First-principles data

CaCN2 (R-3m) was studied in DFT-r2SCAN, where its shear modulus (Hill average) equals 18.74 GPa, its Young's modulus (Hill average) equals 51.93 GPa, its elastic constant C11 equals 104.4 GPa, its elastic constant C12 equals 38.47 GPa, its elastic constant C13 equals 56.52 GPa and its elastic constant C33 equals 216.7 GPa.

Within optB88-vdW, CuLa2Si (Fm-3m) is found to have a lowest optical phonon at the zone centre (negative if imaginary) of 60.58 cm⁻¹.